wurtzite beryllia in P6_3mc, hexagonal, carbon replacing beryllium (CBe), charge -4, C relaxed off the site, like an interstitial beside a vacancy, no free-carrier scattering, 1e20 defects/cm³ / r2SCAN + T-matrix and Boltzmann transport (remark: this method missed its lab check on dopants that give free carriers; the defect's scattering is probably a little low) / mean phonon-defect scattering rate (3 THz) 10 ns⁻¹ / mean phonon-defect scattering rate (4 THz) 50 ns⁻¹ / mean phonon-defect scattering rate (6 THz) 280 ns⁻¹ / mean phonon-defect scattering rate (8 THz) 310 ns⁻¹ / mean phonon-defect scattering rate (12 THz) 290 ns⁻¹ / mean phonon-defect scattering rate (16 THz) 350 ns⁻¹
wurtzite AlN in P63mc, Cl on N's site, neutral, Cl relaxed off the site, 1e20 defects/cm³ / r2SCAN + T-matrix and Boltzmann transport (remark: this method missed its lab check; the change in the bonds probably reaches beyond the atoms calculated) / mean phonon-defect scattering rate (2 THz) 9.3 ns⁻¹ / mean phonon-defect scattering rate (3 THz) 280 ns⁻¹ / mean phonon-defect scattering rate (4 THz) 230 ns⁻¹ / mean phonon-defect scattering rate (6 THz) 150 ns⁻¹ / mean phonon-defect scattering rate (8 THz) 160 ns⁻¹ / mean phonon-defect scattering rate (12 THz) 180 ns⁻¹
AlSb in F-43m, Cu on Al's site, charge -2, no free-carrier scattering, 1e20 defects/cm³ / PBEsol (partly with r2SCAN force constants) + T-matrix and Boltzmann transport (remark: the same calculation in r2SCAN missed its lab check on dopants that give free carriers; the defect's scattering is probably a little low) / mean phonon-defect scattering rate (0.5 THz) 0.030 ns⁻¹ / mean phonon-defect scattering rate (1 THz) 1.1 ns⁻¹ / mean phonon-defect scattering rate (1.5 THz) 27 ns⁻¹ / mean phonon-defect scattering rate (2 THz) 33 ns⁻¹ / mean phonon-defect scattering rate (3 THz) 9.4 ns⁻¹
rutile stannic oxide in P4_2/mnm, tetragonal, nitrogen replacing oxygen (NO), charge -1, no free-carrier scattering, 1e20 defects/cm³ / HSE06 (partly with r2SCAN force constants) + T-matrix and Boltzmann transport (remark: the same calculation in r2SCAN missed its lab check on dopants that give free carriers; the defect's scattering is probably a little low) / mean phonon-defect scattering rate (1.5 THz) 0.073 ns⁻¹ / mean phonon-defect scattering rate (2 THz) 0.29 ns⁻¹ / mean phonon-defect scattering rate (3 THz) 4.4 ns⁻¹ / mean phonon-defect scattering rate (4 THz) 13 ns⁻¹ / mean phonon-defect scattering rate (6 THz) 20 ns⁻¹ / mean phonon-defect scattering rate (8 THz) 33 ns⁻¹
β-Ga2O3 in C2/m, interstitial F, charge -1, no free-carrier scattering, 1e20 defects/cm³ / PBEsol (partly with r2SCAN force constants) + T-matrix and Boltzmann transport (remark: the same calculation in r2SCAN missed its lab check on dopants that give free carriers; the defect's scattering is probably a little low) / mean phonon-defect scattering rate (1.5 THz) 1.6 ns⁻¹ / mean phonon-defect scattering rate (2 THz) 8.6 ns⁻¹ / mean phonon-defect scattering rate (3 THz) 51 ns⁻¹ / mean phonon-defect scattering rate (4 THz) 82 ns⁻¹ / mean phonon-defect scattering rate (6 THz) 90 ns⁻¹
wurtzite zinc(II) oxide in P6_3mc, hexagonal, sodium replacing zinc (NaZn), charge -1, no free-carrier scattering, 1e20 defects/cm³ / HSE06 (partly with r2SCAN force constants) + T-matrix and Boltzmann transport (remark: the same calculation in r2SCAN missed its lab check on dopants that give free carriers; the defect's scattering is probably a little low; the longest shear waves are probably too slow) / mean phonon-defect scattering rate (0.5 THz) 0.029 ns⁻¹ / mean phonon-defect scattering rate (1 THz) 0.36 ns⁻¹
C in Fd-3m, W on C's site, charge +1, 1 unpaired electron, no free-carrier scattering, 1e20 defects/cm³ / HSE06 (partly with r2SCAN force constants) + T-matrix and Boltzmann transport (remark: the same calculation in r2SCAN missed its lab check on dopants that give free carriers; leaves out scattering by the defect's spin or reorientation; rough, as its electronic state depends on the k-points; the force constants are rough) / mean phonon-defect scattering rate (4 THz) 1200 ns⁻¹ / mean phonon-defect scattering rate (6 THz) 44 ns⁻¹ / mean phonon-defect scattering rate (8 THz) 50 ns⁻¹ / mean phonon-defect scattering rate (12 THz) 140 ns⁻¹ / mean phonon-defect scattering rate (16 THz) 230 ns⁻¹ / mean phonon-defect scattering rate (24 THz) 140 ns⁻¹
zinc-blende GaP in F-43m, interstitial Si, charge +2, no free-carrier scattering, 1e20 defects/cm³ / PBEsol (partly with r2SCAN force constants) + T-matrix and Boltzmann transport (remark: the same calculation in r2SCAN missed its lab check on dopants that give free carriers; the defect's scattering is probably a little low; from a small supercell, whose images affect the defect strongly) / mean phonon-defect scattering rate (0.5 THz) 0.0060 ns⁻¹ / mean phonon-defect scattering rate (1 THz) 0.12 ns⁻¹ / mean phonon-defect scattering rate (1.5 THz) 1.2 ns⁻¹ / mean phonon-defect scattering rate (2 THz) 12 ns⁻¹ / mean phonon-defect scattering rate (3 THz) 85 ns⁻¹
3C-silicon carbide, magnesium replacing carbon (MgC), charge +4, Mg relaxed off the site, like an interstitial beside a vacancy, no free-carrier scattering, 1e20 defects/cm³ / PBEsol (partly with r2SCAN force constants) + T-matrix and Boltzmann transport (remark: the same calculation in r2SCAN missed its lab check on dopants that give free carriers; the defect's scattering is probably a little low; from a small supercell, whose images affect the defect strongly) / mean phonon-defect scattering rate (2 THz) 1.3 ns⁻¹ / mean phonon-defect scattering rate (3 THz) 19 ns⁻¹ / mean phonon-defect scattering rate (4 THz) 480 ns⁻¹ / mean phonon-defect scattering rate (6 THz) 110 ns⁻¹ / mean phonon-defect scattering rate (8 THz) 160 ns⁻¹ / mean phonon-defect scattering rate (12 THz) 180 ns⁻¹
periclase (magnesia), nitrogen at an interstitial site (N_i), charge -1, no free-carrier scattering, 1e20 defects/cm³ / PBEsol (partly with r2SCAN force constants) + T-matrix and Boltzmann transport (remark: the same calculation in r2SCAN missed its lab check on dopants that give free carriers; the defect's scattering is probably a little low; rough, as an atom is too loosely held to be harmonic) / mean phonon-defect scattering rate (2 THz) 75 ns⁻¹ / mean phonon-defect scattering rate (3 THz) 47 ns⁻¹ / mean phonon-defect scattering rate (4 THz) 100 ns⁻¹ / mean phonon-defect scattering rate (6 THz) 150 ns⁻¹ / mean phonon-defect scattering rate (8 THz) 170 ns⁻¹ / mean phonon-defect scattering rate (12 THz) 220 ns⁻¹
corundum (aluminum oxide), manganese replacing aluminum (MnAl), charge -1, 5 unpaired electrons, no free-carrier scattering, 1e20 defects/cm³ / PBEsol (partly with r2SCAN force constants) + T-matrix and Boltzmann transport (remark: the same calculation in r2SCAN missed its lab check on dopants that give free carriers; the defect's scattering is probably a little low; leaves out scattering by the defect's spin or reorientation) / mean phonon-defect scattering rate (2 THz) 0.38 ns⁻¹ / mean phonon-defect scattering rate (3 THz) 2.9 ns⁻¹ / mean phonon-defect scattering rate (4 THz) 25 ns⁻¹ / mean phonon-defect scattering rate (6 THz) 150 ns⁻¹ / mean phonon-defect scattering rate (8 THz) 94 ns⁻¹ / mean phonon-defect scattering rate (12 THz) 120 ns⁻¹
hexagonal gallium(III) nitride, zinc at an interstitial site (Zn_i), charge +2, no free-carrier scattering, 1e20 defects/cm³ / HSE06 (partly with r2SCAN force constants) + T-matrix and Boltzmann transport (remark: the same calculation in r2SCAN missed its lab check on dopants that give free carriers; the defect's scattering is probably a little low) / mean phonon-defect scattering rate (1 THz) 0.12 ns⁻¹ / mean phonon-defect scattering rate (1.5 THz) 0.75 ns⁻¹ / mean phonon-defect scattering rate (2 THz) 3.4 ns⁻¹ / mean phonon-defect scattering rate (3 THz) 84 ns⁻¹ / mean phonon-defect scattering rate (4 THz) 110 ns⁻¹ / mean phonon-defect scattering rate (6 THz) 110 ns⁻¹